First-principles data

Ag8In8Te7Se8S (C2, #5)
functional: HSEsol
magnetization M: 0.00 μB/atom

CdAlSbS (R3m, #160)
functional: r²SCAN
magnetization M: 0.00 μB/atom

Mn3N (P6322)
functional: r²SCAN
magnetization M: 0.00 μB/atom

Ba3Fe10SnO20 (C2/m, #12)
functional: r2SCAN+U
magnetization M: 0.00 μB/atom

Hf3SnO8 (P2)
functional: r²SCAN
magnetization M: 0.00 μB/atom

CsVOF3 (Pbam, #55)
functional: r2SCAN+rVV10
magnetization M: 0.00 μB/atom

Y5Si2Te2 (Cmce, #64)
functional: r²SCAN
magnetization M: 0.21 μB/atom

NaCo2Si3 (Cmcm, #63)
functional: r2SCAN+rVV10
magnetization M: 0.00 μB/atom

CoPt5 (P4/mmm, #123)
functional: r²SCAN
remark: the magnetic order is undecided
magnetization M: 0.63 μB/atom

Na3Mn2SbO6 (C2/m, #12)
functional: r²SCAN
magnetization M: 0.00 μB/atom

MnPt2 (I41/amd, #141)
functional: r²SCAN
magnetization M: 0.00 μB/atom

Bi4Te3Se3 (R3m, #160)
functional: vdW-DF-cx
magnetization M: 0.00 μB/atom